Simulation summary

1. TiZrWN3 (space group P-6): PBEsol+DMFT largest persistent d-electron local moment in the paramagnet 0.099 μB, largest unscreened (instantaneous) d-shell local moment 1.427 μB, quasiparticle mass renormalisation 1.048
2. TiSi3C4 (space group P3m1): PBEsol+DMFT largest persistent d-electron local moment in the paramagnet 0.045 μB, largest unscreened (instantaneous) d-shell local moment 1.469 μB
3. VMoSSe3 (space group P3m1): PBEsol+DMFT largest persistent d-electron local moment in the paramagnet 0.558 μB, largest unscreened (instantaneous) d-shell local moment 1.865 μB, quasiparticle mass renormalisation 1.545
4. tetragonal VIr, -0.5% equibiaxial strain in (100): PBEsol+DMFT largest persistent d-electron local moment in the paramagnet 0.292 μB, largest unscreened (instantaneous) d-shell local moment 1.863 μB, quasiparticle mass renormalisation 1.262
5. ZrNi4Ag (space group F-43m): PBEsol+DMFT largest persistent d-electron local moment in the paramagnet 0.105 μB, largest unscreened (instantaneous) d-shell local moment 1.014 μB, quasiparticle mass renormalisation 1.549
6. V4Cr2N3 (space group C2), in the Nb2V4N3 lattice: PBEsol+DMFT largest persistent d-electron local moment in the paramagnet 1.106 μB, largest unscreened (instantaneous) d-shell local moment 2.382 μB, quasiparticle mass renormalisation 1.792
7. B2 MnZn: PBEsol+DMFT largest persistent d-electron local moment in the paramagnet 3.295 μB, largest unscreened (instantaneous) d-shell local moment 3.463 μB
8. ilmenite-type sodium niobate: PBEsol+DMFT largest persistent d-electron local moment in the paramagnet 0.066 μB, largest unscreened (instantaneous) d-shell local moment 1.363 μB